Simulation summary

With r2SCAN meta-GGA, we obtain for ThAgAsO (R-3m) a volume of 20 Å³/atom.

Calculations on Ag3Si4H4I3 (P-1) with r2SCAN meta-GGA yield a volume of 26 Å³/atom.

Calculations on KBaNb5O9 (P4mm, tetragonal) with r2SCAN meta-GGA yield a volume of 13 Å³/atom.

Calculations on Ta3Re3O (Fd-3m, cubic) with r2SCAN meta-GGA yield a volume of 15 Å³/atom.

Calculations on Sr3Mg4Be2N6 (C2/m, monoclinic) with r2SCAN meta-GGA yield a volume of 13 Å³/atom.

With r2SCAN+U, we obtain for PbV2O7 (P21/c) a volume of 19 Å³/atom.

Calculations on AgTeO3 (R-3, rhombohedral) with r2SCAN meta-GGA yield a volume of 13 Å³/atom.

Calculations on Ba3PdV4(PO4)8 (P1, triclinic) with HSE06 hybrid DFT yield a volume of 14 Å³/atom.